Simulation summary

compound; space group; case; method; remark; result
monoclinic HfO₂; P2₁/c; W_Hf; r2SCAN with HSE06 band edges; "spin-orbit coupling matters here, and is left out; less sure for a partly filled d or f shell; a charge may not be stable; the host's gap may be too narrow"; "transition level above valence band (0/-1) 5.03 eV; transition level below conduction band (0/-1) 0.66 eV; transition level above valence band (-1/-2) 5.27 eV; transition level below conduction band (-1/-2) 0.42 eV"
rhombohedral LiNbO₃; R3c; La_Li; DD-RSH-CAM; less sure for a partly filled d or f shell; "transition level above valence band (+2/+1) 5.00 eV; transition level below conduction band (+2/+1) 1.29 eV"
4H-SiC; -; Gd_C, lattice site of multiplicity 2 and Wyckoff letter a, bonded to 4 Si, bond lengths averaging 1.89 Å; HSE; "the host's gap may be too narrow; not checked against measurements; 4f levels left out"; "transition level above valence band (+4/+3) 0.52 eV; transition level below conduction band (+4/+3) 2.62 eV; transition level above valence band (+3/+2) 1.23 eV; transition level below conduction band (+3/+2) 1.91 eV; transition level above valence band (+2/+1) 1.91 eV; transition level below conduction band (+2/+1) 1.23 eV"
single Ti atom adsorbed on a free-standing 2H-WS₂ monolayer at +4% biaxial strain; -; -; HSE; such values missed their lab check; "transition level above valence band (+1/0) 0.67 eV; transition level below conduction band (+1/0) 0.71 eV; transition level relative to the vacuum level (+1/0) -5.21 eV"
in-layer Mo_int in 2H-MoS₂ (free-standing monolayer, εxx = εyy = +2%); -; -; r2SCAN+rVV10 + SOC; such values missed their lab check; "transition level above valence band (+1/0) 0.10 eV; transition level below conduction band (+1/0) 1.19 eV; transition level relative to the vacuum level (+1/0) -5.91 eV; transition level above valence band (0/-1) 1.69 eV; transition level below conduction band (0/-1) -0.40 eV; transition level relative to the vacuum level (0/-1) -4.32 eV"
N occupying the oxygen site in amorphous 1:1:4 In-Ga-Zn oxide; -; at an O site with original Ga–O bonds of 1.84 and 1.88 Å and Zn–O bonds of 2.02 and 2.25 Å; HSE; "a learned potential made the glass; not checked against measurements, and a related check on crystals missed; one site in one model; includes a lasting rearrangement of the glass"; transition level above valence band (+1/-1) 1.65 eV
2H-MoSe₂; P6₃/mmc; As_Mo; DD-RSH-CAM; this method missed its lab check; "transition level above valence band (0/-1) 0.60 eV; transition level below conduction band (0/-1) 0.78 eV"
C; Fd3̄m; Se_C; DD-RSH-CAM; -; "transition level above valence band (+2/+1) 3.07 eV; transition level below conduction band (+2/+1) 2.48 eV; transition level above valence band (+1/0) 4.04 eV; transition level below conduction band (+1/0) 1.51 eV; transition level above valence band (0/-1) 5.26 eV; transition level below conduction band (0/-1) 0.30 eV"
hexagonal BN; -; Cᵢ; r2SCAN+rVV10 with HSE06 band edges; "a lower state may be missing; an unsure finite-size correction; the host's gap may be too narrow"; "transition level above valence band (+2/+1) 1.46 eV; transition level below conduction band (+2/+1) 4.06 eV"
ordered Hf₀.₅Zr₀.₅O₂; Pc; V_O–V_O complex, ordered alloy, lowest-energy configuration for each charge state; DD-r2SCAN; "the pair may not be bound; its two charges lie on unlike sites or axes; not checked against measurements"; "transition level above valence band (+4/+2) 4.08 eV; pressure coefficient of the transition level's height above the valence band (+4/+2) -5 meV/GPa; pressure coefficient of the transition level's depth below the conduction band (+4/+2) 19 meV/GPa"
diamond cubic Si; Fd-3m; Pt on Si's site next to interstitial Na, net spin 1 μB at charge +2 and 0 μB at charge +1; HISS; "the spin is unsure; the pair isn't bound at some charges; this method missed its lab check"; "transition level above valence band (+2/+1) 0.10 eV; transition level below conduction band (+2/+1) 1.32 eV"
alpha-AlF3; R-3c; Ge on Al's site; G₀W₀@r2SCAN + r2SCAN relaxation energies; "the host's gap may be too narrow; not converged with the cell's size; not checked against measurements"; transition level above valence band (+1/-1) 8.48 eV
nitrogen interstitial embedded in the layer of an unsupported 2H-MoTe₂ monolayer; -; -; dielectric-dependent range-separated hybrid r2SCAN; "the defect holds the carrier little better than the perfect sheet does; a charge is only barely stable; such values missed their lab check"; "transition level above valence band (-1/-2) 2.12 eV; transition level below conduction band (-1/-2) -0.22 eV; transition level relative to the vacuum level (-1/-2) -3.28 eV"
InGaZnO₄; P2/m; P_O, ordered cations, at the O site with nearest neighbours 3 In + 1 Zn (d_avg = 2.12 Å), spin moment 1 μB in the +4 charge state and 0 μB in the +3 charge state; DD-r2SCAN; "it has rearranged away from the named sites; one charge is never the lowest (negative U); an unsure charge correction"; "transition level above valence band (+4/+3) 2.54 eV; transition level below conduction band (+4/+3) 1.54 eV"
interstitial Ir in a-SiN:H with 20 at.% H; -; lowest-energy site per supercell, averaged over supercells; r²SCAN; "not checked against measurements; the glass is a bond-switching model; charge or spin leaves the guest in some cells; inside a band"; "transition level above valence band (+3/+2) -0.09 eV; transition level above valence band (+2/+1) -0.07 eV"
CdI2-type HfS₂; -; Ge_S; r2SCAN+rVV10 with HSE06 band edges; not converged with the cell's size; "transition level above valence band (+4/0) 1.17 eV; transition level below conduction band (+4/0) 0.69 eV"
α-Al₂O₃; -; Cd_Al, net magnetization 2 μB (q = +1), 1 μB (q = 0); HISS; this method missed its lab check; "transition level above valence band (+1/0) 1.17 eV; transition level below conduction band (+1/0) 8.27 eV"
Sb adatom on a freestanding InSe monolayer; -; -; HSE; such values missed their lab check; "transition level above valence band (+1/0) 1.26 eV; transition level below conduction band (+1/0) 1.01 eV; transition level relative to the vacuum level (+1/0) -5.17 eV"
zinc-blende GaSb; -; Ru_Ga; HSE; "an unsure finite-size correction; spin-orbit coupling matters here, and is left out; less sure for a partly filled d or f shell"; "transition level above valence band (+1/0) 0.17 eV; transition level below conduction band (+1/0) 0.71 eV"
excess Cu atom in non-crystalline Si₂N₂O; -; lowest-energy site per supercell, averaged over supercells; DD-PBE0 on r2SCAN geometries; "not checked against measurements; a learned potential made the glass; the guest binds to a flaw of the glass in some cells"; "transition level above valence band (+2/+1) 0.52 eV; transition level above valence band (+1/-1) 3.40 eV"
free-standing GaSe monolayer with Sb at the Ga site; -; -; r2SCAN+rVV10 + SOC; such values missed their lab check; "transition level above valence band (+2/+1) -0.03 eV; transition level below conduction band (+2/+1) 2.60 eV; transition level relative to the vacuum level (+2/+1) -6.09 eV; transition level above valence band (+1/0) 0.61 eV; transition level below conduction band (+1/0) 1.96 eV; transition level relative to the vacuum level (+1/0) -5.45 eV"
alpha-quartz SiO2; P3221; Ga on Si's site, net spin 1 μB at charge 0 and 0 μB at charge -1; HSE; -; "transition level above valence band (0/-1) 1.39 eV; transition level below conduction band (0/-1) 6.43 eV"
zinc-blende BP; F-43m; Ta on B's site; HSE; "spin-orbit coupling matters here, and is left out; less sure for a partly filled d or f shell; a charge may not be stable"; "transition level above valence band (+2/+1) 0.58 eV; transition level below conduction band (+2/+1) 1.38 eV; transition level above valence band (+1/0) 0.69 eV; transition level below conduction band (+1/0) 1.27 eV"
cubic Y₂O₃; -; Sr_Y, lattice site of multiplicity 8 and Wyckoff letter a, bonded to 6 O, bond lengths averaging 2.28 Å; DD-RSH-CAM; "a lower state may be missing; the carriers may be the host's own; a charge may not be stable; the host's gap may be too wide; this method missed its lab check"; "transition level above valence band (+1/0) 1.12 eV; transition level below conduction band (+1/0) 5.97 eV"
2H-WSe2; P63/mmc; interstitial Al; DD-RSH-CAM; "a lower state may be missing; a charge may not be stable; this method missed its lab check"; "transition level above valence band (+3/+2) 0.01 eV; transition level below conduction band (+3/+2) 1.50 eV"
bixbyite In2O3; Ia-3; Fe on In's site, on the In site with 6 O neighbours at a mean 2.18 Å, net spin 3 μB at charge +2 and 4 μB at charge +1, in a metastable form at charge +1; DD-r2SCAN; the host itself traps this carrier about as well; "transition level above valence band (+2/+1) 0.64 eV; transition level below conduction band (+2/+1) 2.88 eV"
freestanding 1T-PtS₂ monolayer with one H adatom; -; -; dielectric-dependent range-separated hybrid r2SCAN; such values missed their lab check; "transition level above valence band (+1/0) 1.51 eV; transition level below conduction band (+1/0) 1.65 eV; transition level relative to the vacuum level (+1/0) -5.76 eV; transition level above valence band (0/-1) 2.41 eV; transition level below conduction band (0/-1) 0.75 eV; transition level relative to the vacuum level (0/-1) -4.86 eV"
ZrO2; P42/nmc; Al on Zr's site; r2SCAN with HSE06 band edges; "the host's gap may be too narrow; the carriers probably lie mostly on the host's atoms; this method missed its lab check"; "transition level above valence band (+2/+1) 1.12 eV; transition level below conduction band (+2/+1) 4.58 eV; transition level above valence band (+1/-1) 1.43 eV; transition level below conduction band (+1/-1) 4.28 eV"
tetragonal perovskite PbTiO₃; -; Taᵢ; DD-RSH-CAM; "a lower state may be missing; spin-orbit coupling matters here, and is left out; a less sure level; less sure for a partly filled d or f shell; a charge may not be stable; the guest may have taken a host atom's site; this method missed its lab check"; "transition level above valence band (+4/+3) 2.70 eV; transition level below conduction band (+4/+3) 1.18 eV; transition level above valence band (+3/+2) 2.72 eV; transition level below conduction band (+3/+2) 1.16 eV"
zinc-blende InAs; F-43m; interstitial Pt; r2SCAN+rVV10 with HSE06 band edges; "a lower state may be missing; spin-orbit coupling matters here, and is left out; less sure for a partly filled d or f shell; this method missed its lab check"; "transition level above valence band (+1/0) 0.30 eV; transition level below conduction band (+1/0) 0.12 eV"
YAl₃N₄; Cm; Si_Y, ordered phase of the alloy; HSE06 + a hydrogenic model with r2SCAN's band mass; "the host's gap may be too narrow; this method missed its lab check"; "transition level above valence band (+1/0) 3.70 eV; transition level below conduction band (+1/0) 0.04 eV"
wurtzite BeO; -; V_O–V_O complex, charge-state-specific ground-state geometry; r²SCAN; not checked against measurements; "transition level above valence band (+2/+1) 3.09 eV; pressure coefficient of the transition level's height above the valence band (+2/+1) -23 meV/GPa; pressure coefficient of the transition level's depth below the conduction band (+2/+1) 73 meV/GPa"